Simulation summary

compound; symmetry; case; theory; remark; result
YFe2Ga2C; P4/mmm; under biaxial strain of -3% in the (001) plane; r2SCAN; -; volume 12.9 Å³/atom
AlSeH; P1; -; MACE-MPA-0+D3(BJ) (machine-learned potential); -; volume 20.0 Å³/atom
ZrPd3Au2; Cmmm; under biaxial strain of +2% in the (001) plane; PBEsol; -; "density of states within about 0.2 eV of the Fermi level 0.343 states/eV per atom; energy relative to the unstrained cell 8.118 meV/atom; mean in-plane stress, positive in tension 3.871 GPa"
Be2Hg2STe3; Pmm2; under biaxial strain of -3% in the (001) plane; vdW-DF2; without LO-TO splitting; top optical phonon 458 cm-1
Cd2SbAsBr2; Pm; -; r2SCAN+D3(BJ); -; volume 30.8 Å³/atom
MgCuAl; Imma; at a pressure of 20 GPa; PBEsol; -; volume 13.2 Å³/atom
TiTaSi2; P2/m; -; r2SCAN+SOC; -; theoretical band gap 0.00 eV
Li2RaSiSe4; I-42m; -; HISS; -; "elastic constant C13 25.51 GPa; elastic constant C33 50.77 GPa; elastic constant C44 18.30 GPa; Poisson's ratio (Hill average) 0.286; longitudinal speed of sound in a polycrystal 3.683 km/s; transverse speed of sound in a polycrystal 2.017 km/s"
CaMgW2O8; I-4; -; r2SCAN; doubtful; hole mass (harmonic mean over directions) 1.998 m_e
Pb5SSe3Te; I4mm; under uniaxial strain of -2.25% in the [001] direction, other dimensions fixed; HSE06; without LO-TO splitting; top optical phonon 199 cm-1
CaGeO3 perovskite; Pnma; -0.5% uniaxial strain along [001]; LDA; -; theoretical band gap 2.25 eV
In3GaPAs3; Amm2; -; LDA; -; volume 25.6 Å³/atom